Calculated properties

PBEsol on HSE06 geometries predicts that a defect pair of carbon incorporated on the oxygen sublattice and scandium incorporated on the zirconium sublattice in monoclinic ZrO2 (charge 0, spin 1/2, on the O site with 3 Zr at a mean 2.09 Å, about C1 symmetry, nucleus: Zr with 6 O at 2.04 to 2.34 Å and 1 C at 2.41 Å, 2.41 Å from the atom with the most spin) (remark: this charge is never the stable one; the isotropic part is numerically unsure by about 3 MHz; the isotropic part lacks core polarization) has an a_iso(⁹¹Zr) of -27.0 MHz.
r2SCAN on HSE06 geometries gives a defect pair of scandium incorporated on the hafnium sublattice and zirconium incorporated on the hafnium sublattice in monoclinic HfO2 (P2_1/c) (charge +1, spin 1, about C1 symmetry, nucleus: Zr with 7 O at 2.04 to 2.28 Å, part of the defect, 4.53 Å from the atom with the most spin) (remark: the isotropic part is numerically unsure by about 3 MHz; the isotropic part lacks core polarization; in a test radical the isotropic part was over 25% off the all-electron value) an a_iso(⁹¹Zr) of 1.05 MHz.
DD-PBE0 on HSE06 geometries predicts that a defect pair of aluminum incorporated on the hafnium sublattice and gallium incorporated on the hafnium sublattice in ordered Hf0.5Zr0.5O2 (Pc) (polar orthorhombic phase, Hf and Zr in alternate (001) planes, charge -1, spin 1/2, about C1 symmetry, nucleus: Zr with 7 O at 2.02 to 2.31 Å, 2.22 Å from the atom with the most spin) (remark: this charge is never the stable one; the isotropic part is numerically unsure by about 3 MHz; the isotropic part lacks core polarization) has an a_iso(⁹¹Zr) of 6.27 MHz.
PBEsol on HSE06 geometries gives a defect pair of yttrium incorporated on the zirconium sublattice and the hydrogen interstitial in zircon (ZrSiO4) (charge -1, spin 1/2, about C1 symmetry, nucleus: Zr with 8 O at 2.16 to 2.35 Å and 1 H at 2.55 Å, with the most spin) (remark: hardly checked against measurements for such a metal; this charge is never the stable one; much of the isotropic part may be the PAW potential's error; the isotropic part is numerically unsure by about 3 MHz; the orbital term is left out, and may be large; the isotropic part lacks core polarization) an a_iso(⁹¹Zr) of 95.6 MHz.
PBEsol on HSE06 geometries gives Ca on Y's site next to Zr on Y's site in cubic Y2O3 (Ia-3) (charge -1, spin 1/2, on the Y site with 6 O at a mean 2.28 Å and the Y site with 6 O at a mean 2.28 Å, about C1 symmetry, nucleus: Zr with 6 O at 2.14 to 2.29 Å, part of the defect and with the most spin) (remark: hardly checked against measurements for such a metal; the isotropic part is numerically unsure by about 3 MHz; the isotropic part lacks core polarization) an a_iso(⁹¹Zr) of -23.1 MHz.